formula  symmetry  method  CIELAB lightness L*  CIE a*  CIELAB b* (+ yellow, − blue)  C*ab
Zr2Cu3Zn  P6_3/mmc, #194  DFT (r2SCAN)  82  1  4  4
Lu2OsPd  P4/mmm  DFT (r2SCAN)  77  -1  5  5
Mg5Ag6Al  Immm, #71  DFT (r2SCAN)  87  -4  -7  8
SrYAg2  Amm2, #38  DFT (r2SCAN)  80  1  10  10
antiperovskite Nd3PbN  Pm-3m, #221  r2SCAN+rVV10  72  3  0.00  3
BaZn3Sb3  P6_3/m, #176  r2SCAN+rVV10  65  0.00  -11  11
LaPt2P2  P4/nmm, #129  DFT (r2SCAN)  71  2  0.00  2
MoFe3  Fm-3m, #225  DFT (r2SCAN)  80  0.00  2  2
Ta2V3Pt  P63/mmc  DFT (r2SCAN)  82  -1  1  1
SrMg9Pt2  I41/amd  DFT (r2SCAN)  88  -1  5  5
V2Ni3Pt4  C2/m, #12  DFT (r2SCAN)  89  -1  2  2
Mg5Ag  Cm, #8  DFT (r2SCAN)  95  0.00  0.00  0.00
Ca2Ir3InGa4  P-4m2  DFT (r2SCAN)  81  2  4  4
TiZn2Al  P4/mmm, #123  DFT (r2SCAN)  75  -4  5  6
Sr2InAl  Amm2  DFT (r2SCAN)  76  0.00  -1  1
Rh2TiGa  Fm-3m, #225  DFT (r2SCAN)  74  4  0.00  4
LaRhIrSi2  I-4m2, #119  DFT (r2SCAN)  72  1  3  3
BaAu2InGe  P4/nmm  DFT (r2SCAN)  80  0.00  8  8
SrLa2  P-3m1  DFT (r2SCAN)  83  1  2  2
Ba3Nb2S7  I4/mmm, #139  r2SCAN+rVV10  59  -3  -11  11
L11 silver antimony telluride  -  r2SCAN+rVV10  89  -2  -2  3
RbPdSe  C2/m  r2SCAN+rVV10  55  15  19  24
inverse perovskite Lu3InN  -  DFT (r2SCAN)  76  0.00  1  1
Sr2AuGe  P4/mmm, #123  DFT (r2SCAN)  78  5  15  16